Calculated properties

o-hafnium dioxide (space group Pca21, no. 29), complex of F replacing O and F replacing O, charge -1, spin 1/2, on the O site with 3 Hf at a mean 2.10 Å and the O site with 4 Hf at a mean 2.18 Å, about C1 symmetry, nucleus: Hf with 7 O at 2.03 to 2.27 Å, 5.87 Å from the atom with the most spin by PBEsol on HSE06 geometries (remark: hardly checked against measurements for such a metal; this charge is never the stable one; the electron may be partly the host's own; the orbital term is left out, and may be large; the isotropic part lacks core polarization) → isotropic hyperfine coupling constant of ¹⁷⁷Hf 10.3 MHz, ¹⁷⁷Hf dipolar HFC A_dip (A∥ = A_iso + 2A_dip) 0.36 MHz